Within ωB97M-V without VV10//ωB97X-D3(BJ), gaseous TiCl4(PMe3) (name: tetrachloro(trimethylphosphine)titanium) (remark: not checked against measurements) is found to have an average static electronic dipole polarizability of 24.1 Å^3.
Within ωB97M-V without VV10//ωB97X-D3(BJ), gaseous Nb(SH) (name: (sulfanyl)niobium) (remark: not checked against measurements) is found to have an average static electronic dipole polarizability of 15.4 Å^3.
gaseous Ge2 (name: digermanium) was studied in ωB97M-V without VV10//ωB97X-D3(BJ) (remark: not checked against measurements), where its average static electronic dipole polarizability equals 14.4 Å^3.
Within ωB97M-V without VV10//ωB97X-D3(BJ), gaseous Al(CH2Ph)Cl2 (name: (benzyl)dichloroaluminium) (remark: not checked against measurements) is found to have an average static electronic dipole polarizability of 19.7 Å^3.
Within ωB97M-V without VV10//ωB97X-D3(BJ), gaseous MoF2(OH) (name: difluoro(hydroxo)molybdenum) (remark: not checked against measurements) is found to have an average static electronic dipole polarizability of 6.25 Å^3.
gaseous NbEtCl4 (name: tetrachloro(ethyl)niobium) was studied in ωB97M-V without VV10//ωB97X-D3(BJ) (remark: not checked against measurements), where its average static electronic dipole polarizability equals 19.3 Å^3.
Within ωB97M-V without VV10//ωB97X-D3(BJ), gaseous W(NtBu)2(NMe2)2 (name: bis(tert-butylimido)bis(dimethylamido)tungsten (BTBMW)) (remark: not checked against measurements) is found to have an average static electronic dipole polarizability of 35.1 Å^3.
Within ωB97M-V without VV10//ωB97X-D3(BJ), gaseous Ta(OEt)5 (name: pentaethoxotantalum) (remark: not checked against measurements) is found to have an average static electronic dipole polarizability of 28.7 Å^3.
gaseous In(hmds) (name: (bis(trimethylsilyl)amido)indium) was studied in ωB97M-V without VV10//ωB97X-D3(BJ) (remark: not checked against measurements), where its average static electronic dipole polarizability equals 25.7 Å^3.
Within ωB97M-V without VV10//ωB97X-D3(BJ), gaseous YMe3 (name: trimethylyttrium) (remark: not checked against measurements) is found to have an average static electronic dipole polarizability of 12.8 Å^3.
Within ωB97M-V without VV10//ωB97X-D3(BJ), gaseous AlMe(vinyl) (name: methyl(vinyl)aluminium) (remark: not checked against measurements) is found to have an average static electronic dipole polarizability of 11.9 Å^3.
gaseous WCl5(NHMe) (name: pentachloro(methylamido)tungsten) was studied in ωB97M-V without VV10//ωB97X-D3(BJ) (remark: not checked against measurements), where its average static electronic dipole polarizability equals 22.4 Å^3.